formula; symmetry; functional; remark; result
AmAgBaSe3; Cmcm; r2SCAN+rVV10; -; electronic density of states N(E_F) with SO coupling 0.60 per eV per atom
ULiRbCl6; P-31c; r2SCAN+U; -; "conduction-band density-of-states effective mass 17 m_e; effective density of states in the conduction band at 300 K 1.8e+21 cm⁻³; energy separation to the next conduction band of the same spin 0.00 eV; E_CBM(opposite spin) − E_CBM 0.92 eV; effective mass of a hole (m*_h) 45 m_e; m_dh* 16 m_e"
Mn3N; Amm2; DFT-r2SCAN; metallic, and in good metals electrons carry most of the heat; "B/G 1.16; v_l 5.95 km s⁻¹; transverse wave speed c_T 3.77 km s⁻¹; v_m 4.14 km s⁻¹; θ_D 539 K; κ_min 1.4 W/(m·K)"
NiRhZnIn; F-43m; DFT-r2SCAN; -; "saturation magnetisation μ_0M_s 0.045 T; DOS spin polarization at E_F 18 %"